Computed values

Formula & Symmetry & Theory & Result \\
\hline
Pr-Cu-Pb compound PrCuPb & P63/mmc & r2SCAN meta-GGA & energy of the lowest plasmon mode 11.80 eV; width of the photon-energy range with hyperbolic dispersion 0.00 eV \\
TaW & P21/m & r2SCAN meta-GGA & energy of the lowest plasmon mode 22.71 eV; width of the photon-energy range with hyperbolic dispersion 0.00 eV \\
Y-Mg-Pt-Cu compound Y3Mg3Pt2Cu & P-62m & r2SCAN meta-GGA & energy of the lowest plasmon mode 12.18 eV \\
Y-Mg-Ir-Pd compound Y3Mg3Ir2Pd & P-62m & r2SCAN meta-GGA & energy of the lowest plasmon mode 9.06 eV \\
nickel aluminum boride (Ni20AlB14) & Fm-3m & r2SCAN meta-GGA & energy of the lowest plasmon mode 9.80 eV \\
Ta-Nb-Ir compound Ta3Nb3Ir2 & Pmm2 & r2SCAN meta-GGA & energy of the lowest plasmon mode 16.32 eV; width of the photon-energy range with hyperbolic dispersion 0.00 eV \\
YRhIr2B2 & Cmmm & r2SCAN meta-GGA & energy of the lowest plasmon mode 19.72 eV; width of the photon-energy range with hyperbolic dispersion 0.00 eV \\
Ca4NiZn3 & Pmm2 & r2SCAN meta-GGA & energy of the lowest plasmon mode 4.46 eV; width of the transparency window above the plasmon 0.00 eV; width of the photon-energy range with hyperbolic dispersion 0.00 eV \\
MgIr6Al5 & Immm & r2SCAN meta-GGA & energy of the lowest plasmon mode 19.91 eV; width of the photon-energy range with hyperbolic dispersion 0.00 eV \\
Sr-Ag-Ga compound SrAg2Ga2 & I4/mmm & r2SCAN meta-GGA & energy of the lowest plasmon mode 8.68 eV \\
Fe3Al & Fm-3m & r2SCAN meta-GGA & energy of the lowest plasmon mode 16.98 eV \\
B2 ScIr & - & r2SCAN meta-GGA & energy of the lowest plasmon mode 11.67 eV \\
Ca-Mg compound Ca2Mg & I4/mmm & r2SCAN meta-GGA & energy of the lowest plasmon mode 4.60 eV; width of the transparency window above the plasmon 0.00 eV \\
PdAuSe4 & P2/m & r2SCAN meta-GGA & energy of the lowest plasmon mode 18.69 eV; width of the photon-energy range with hyperbolic dispersion 0.00 eV \\
LaNi2Cu3 & P6/mmm & r2SCAN meta-GGA & energy of the lowest plasmon mode 7.30 eV \\
niobium cobalt silicide (Nb4Co4Si7) & I4/mmm & r2SCAN meta-GGA & energy of the lowest plasmon mode 21.00 eV; width of the photon-energy range with hyperbolic dispersion 0.00 eV \\